compound, space group, case, functional, remark, result
α-cristobalite SiO2(101) with 2.4 OSiMe3 and 2.4 OH per nm², -, "surface C atom (bonded to 3 H, and to C of the adsorbate; 1.8 Å below the adsorbate-free surface's top heavy atom) beside reacted acetone (turned into C4H9O (with CH3 from the slab, on Si)), coverage 0.61 per nm²", r2SCAN on r2SCAN+rVV10 geometries, one of several forms of this termination; other products may be lower, "Bader charge on C in the ground state -0.03 e; QTAIM charge of C in the presence of the core hole, including the hole's charge -1.14 e"
molybdenum, No. 229, "C hopping between interstitial positions, at the highest-energy saddle point for 3D diffusion, C coordinated by 4 Mo", DFT (r2SCAN), -, C Bader charge -1.33 e; carbon atomic volume V from Bader partitioning 9.2 Å^3
amorphous Al2O3 with 7.2 OH groups/nm², -, "C atom (bonded to 3 H and Al) of intact adsorbed AlMeCl2, adsorbed at a surface density of 0.90 × 10¹⁴ per cm²", r2SCAN on r2SCAN+rVV10 geometries, "one small patch, and a learned potential made the glass; the surface is metastable, as it has a lower form", "Bader charge on C in the ground state -0.68 e; QTAIM charge of C in the presence of the core hole, including the hole's charge -1.39 e; gain in QTAIM electron population of the adsorbate due to the core hole (exaggerates the charge transfer) 0.08"